Simulation summary

According to r2SCAN meta-GGA, Ta2Pt2SiGe in Pm has a density of 14.95 g/cm³, a mean distance to the nearest neighbour of 2.525 Å, a mean distance from Ge to its 11 nearest neighbours of 2.799 Å and a mean distance from Si to its 11 nearest neighbours of 2.787 Å.